First-principles data

MnTa2O6 [Pbcn]
functional: r2SCAN+U
Mn spin moment magnitude (with SOC): 4.23 μ_B

monoclinic Cs2 Np1 Pb2 S6 [C2/m]
functional: r2SCAN+rVV10
Np spin moment magnitude (with SOC): 1.52 μ_B

RhPd6Pt5 [Immm]
functional: r2SCAN
Rh spin moment magnitude (with SOC): 1.03 μ_B
Pd spin moment magnitude (with SOC): 0.27 μ_B
Pt spin moment magnitude (with SOC): 0.25 μ_B
total ms (with SOC): 3.77 μB per formula unit

orthorhombic FrCm2Cl8 [Cmmm]
functional: r2SCAN+rVV10
abs(ms) on Cm (SOC): 6.52 μ_B
total ms (with SOC): 0.06 μB per formula unit

monoclinic Li3 Sn2 Te6 U1 [C2/m]
functional: r2SCAN+rVV10
U spin moment magnitude (with SOC): 1.66 μ_B

orthorhombic Fe5 Ir1 Ti6 [Cmmm]
functional: r2SCAN
Ti spin moment magnitude (with SOC): 0.62 μ_B
total ms (with SOC): 1.51 μB per formula unit

tetragonal Al4 Ce1 Ir1 Si2 [P4/mmm]
functional: r2SCAN
Ce spin moment magnitude (with SOC): 0.91 μ_B

orthorhombic F2 Np1 O4 P1 [Pmmn]
functional: r2SCAN+rVV10
Np spin moment magnitude (with SOC): 1.60 μ_B
total ms (with SOC): 1.88 μB per formula unit

cubic Au1 Ni5 Se8 [F-43m]
functional: r2SCAN
Ni spin moment magnitude (with SOC): 0.57 μ_B
total ms (with SOC): 1.61 μB per formula unit

tetragonal Au3 Cu2 V1 [P4/mmm]
functional: r2SCAN
V spin moment magnitude (with SOC): 2.09 μ_B

Na2NiOsO6 [P21/c]
functional: r2SCAN+U
Ni spin moment magnitude (with SOC): 1.68 μ_B

monoclinic K2 Li1 Np2 S6 [C2/m]
functional: r2SCAN+rVV10
Np spin moment magnitude (with SOC): 2.45 μ_B

monoclinic Hf2 Na2 Se6 U1 [C2/m]
functional: r2SCAN+rVV10
U spin moment magnitude (with SOC): 2.31 μ_B
Hf spin moment magnitude (with SOC): 0.18 μ_B
total ms (with SOC): 3.41 μB per formula unit

cubic Co8 Ir1 S8 [Fm-3m]
functional: r2SCAN
Co spin moment magnitude (with SOC): 0.43 μ_B

Rb3Ac3PuO8 [R-3m]
functional: r2SCAN+U
Pu spin moment magnitude (with SOC): 3.41 μ_B
total ms (with SOC): 3.85 μB per formula unit

tetragonal Cu1 Mn1 Pt6 [P4/mmm]
functional: r2SCAN
Mn spin moment magnitude (with SOC): 4.02 μ_B

tetragonal Ce1 Cu2 La1 O2 Te2 [P4mm]
functional: r2SCAN
Ce spin moment magnitude (with SOC): 0.89 μ_B

cubic Gd1 Ni1 Sb1 [F-43m]
functional: r2SCAN
Gd spin moment magnitude (with SOC): 7.00 μ_B

triclinic Br6 Fe2 I2 Li1 [P-1]
functional: r2SCAN+U+rVV10
Fe spin moment magnitude (with SOC): 3.83 μ_B
I spin moment magnitude (with SOC): 0.14 μ_B

tetragonal Mg1 Mn1 Sn4 [I4/mcm]
functional: r2SCAN
Mn spin moment magnitude (with SOC): 3.64 μ_B

cubic Cs2 I6 Na1 Nb1 [Fm-3m]
functional: r2SCAN+rVV10
Nb spin moment magnitude (with SOC): 1.45 μ_B

CrPdAu2 [P4/mmm]
functional: r2SCAN
Cr spin moment magnitude (with SOC): 3.81 μ_B

rhombohedral I6 Na2 Pu1 Tl1 [R3]
functional: r2SCAN+U
Pu spin moment magnitude (with SOC): 4.77 μ_B
total ms (with SOC): 4.86 μB per formula unit

orthorhombic Ba1 Cu1 Pu1 Se3 [Cmcm]
functional: r2SCAN+rVV10
Pu spin moment magnitude (with SOC): 4.62 μ_B